According to WC, Sn2BiSbSe6 (space group R3) (remark: doubtful: it includes the strain energy of another functional's geometry) has a ΔH_mix relative to SnBiSe₃ (R3̄) and SnSbSe₃ (R3̄) of -2.160 meV/atom.